Calculated properties

Calculations on a surface Ru atom (bonded to 9 Ru, and to C and Si of the adsorbate; 0.2 Å above the adsorbate-free surface's top heavy atom) beside reacted SiMe3F (split into C2H6FSi (on Ru) and CH3 (on Ru)) on clean (0001) surface of ruthenium (adsorbate coverage of 0.99 per nm²) with r²SCAN+rVV10 (remark: other products may be lower) yield a smallest bond length d(Ru–Ru) of 2.67 angstrom, a maximum Ru–Ru bond length of 2.78 angstrom, a d(Ru–C_ads) of 2.17 angstrom and a d(Ru–Si_ads) of 2.43 angstrom.